compound	system	method	remark	vibrational frequency of O in the fixed host (lowest of three modes) [cm⁻¹]	vibrational frequency of O in the fixed host (middle of three modes) [cm⁻¹]	vibrational frequency of O in the fixed host (highest of three modes) [cm⁻¹]
atomic oxygen incorporated interstitially just below the (10-11)-oriented Ru surface	the most weakly bound atom of an adsorbed layer of 10.6 O atoms/nm² (7 per cell), with the others left on the surface, most stable site up to 2.15 Å deep	rev-vdW-DF2	a host atom moved far off its site	420	475	542